Task: estimate the LAK ΔSCF on r²SCAN geometries result for a Ga atom (neighbours O at 1.83, 1.85, 1.87 and 1.87 Å; nearest metal Ga at 2.88 Å) in non-crystalline Ga-Zn oxide of metal composition Ga:Zn = 2:1 (quenched sample no. 4, free of defects) (remark: not checked against measurements; a learned potential made the glass).
Answer: core-level Ga 2p binding-energy shift (relative to its element's mean in the defect-free film) 0.31 eV